Calculated properties

Within LAK ΔSCF on r2SCAN geometries, the nearest metal to an H on metal at an O vacancy holding one H (charge -1; with two electrons trapped on metals) in amorphous indium gallium zinc oxide with an atomic ratio of In:Ga:Zn = 3:1:2 (remark: not checked against measurements; a learned potential made the glass; some sites may ionize in a larger cell; most sites are probably less stable than at charge +1) is found to have an intersite spread in the chemical shift of the Zn 2p photoelectron binding energy (1σ, restricted to the 4 sites where that atom is Zn) of 0.16 eV.
Within r2SCAN+rVV10, the etch step (*Si)3SiBr + Br2(g) → (*Si)2SiBr2 + *SiBr (Br2 breaking the Si-Si back bond) on mono-Br-terminated Si(111), one Br per top-layer Si (1.15 nm² supercell) (remark: not checked against measurements; an adsorbed atom ends beneath the surface) is found to have a ΔE (separated reactants → product, best site) of 3.13 eV.